Simulation summary

Calculations on Zr2AlSi3 (Amm2) with DFT (r2SCAN) yield a mean atomic volume of 17.1 Å³/atom.
Calculations on the (1-20) surface of LiZn4AuSi4F30 (P-1) with r2SCAN+rVV10 yield an E_vac − E_VBM (semilocal DFT) of 10.23 eV and an EA (semi-local DFT) of 8.87 eV.
Calculations on the (100) surface of FePd6Cu intermetallic (Fm-3m) with DFT (r2SCAN) yield a surface energy γ of 1.74 J m-2.
Calculations on cesium beryllium arsenide (CsBe4As3) (R-3m) with r2SCAN+rVV10 yield a mass density of 4.43 g/cc and an atomization energy per atom of 3.48 eV/atom.
With DFT (r2SCAN), we obtain for the (0001) surface of Hf2W3Al intermetallic (P63/mmc) a surface energy γ of 2.62 J m-2.
With DFT (r2SCAN), we obtain for TaNb2Pb (P4/nmm) a formation energy per atom of 0.10 eV/atom.
With DFT (r2SCAN), we obtain for protactinium copper silicide (PaCuSi) (P63/mmc) a calculated band-gap energy of 0.00 eV.
Calculations on Ti11Mo5N15 (P3m1) with DFT (r2SCAN) yield a net magnetic moment μ of 0.00 μB per atom.